Simulation summary

When the (100) facet of C10H18O4Sn2 (P-1) (terminated by H (out of H3C2O2), with H2C (out of H3C), H, C, Sn, 2 H, H (out of H3C), H4O, C, H3C, H2C2O2 (out of H3C2O2) and C beneath) is calculated with r2SCAN+rVV10, the perpendicular relaxation of the outermost hydrogen atoms away from the slab's central plane is -0.12 angstrom.
We ran DFT (r2SCAN) on SrCeI4 (C2/c) and found that its density of states at the Fermi energy including spin-orbit interaction is 0.68 per eV per atom.
We ran hybrid DFT (HSE06) on the Al–vacancy complex (Al_Zn–V_Zn) in cubic zinc telluride and found that its (0/-) level relative to the valence band maximum is 0.22 eV and its (0/-) level's depth below the conduction band minimum is 2.02 eV.
We ran DFT (r2SCAN) on a neutral Ca vacancy in Ni2CaAs2 (I4/mmm) (under calcium-rich conditions) and found that its defect formation enthalpy ΔHf is 3.2 eV.
When a Se antisite on the Te site in Be2TeSe (I-42d) (at the chemical potential limit most favorable to the defect) is calculated with r2SCAN with HSE06 band edges, the formation energy in the 0 charge state with the Fermi level at the valence band maximum is 0.05 eV.
When the (100) facet of potassium difluorophosphate (KPO2F2) (Pnma) (terminated by half a layer of F, with PO2, F, K, half a layer of F and K beneath, from the bulk band edges) is calculated with DFT (r2SCAN), the CBM depth below vacuum is 2.4 eV.
When a Mg-for-Sc substitution in Sc2Se2S (C2/m) (2d site at (0, 0.5, 0.5), at the chemical potential limit giving the lowest defect formation energy) is calculated with r2SCAN with HSE06 band edges, the formation energy in the +1 charge state with the Fermi level at the valence band maximum is 1.82 eV, the formation energy in the 0 charge state with the Fermi level at the valence band maximum is 1.06 eV and the formation energy in the -1 charge state with the Fermi level at the valence band maximum is 1.07 eV.
When the (110) facet of lithium dysprosium tetraphosphate (LiDyP4O12) (C2/c) (terminated by half a layer of P2O4, with O beneath, from the bulk band edges) is calculated with hybrid DFT (HSE06) (remark: 4f levels left out), the valence band maximum below the vacuum level is 9.5 eV.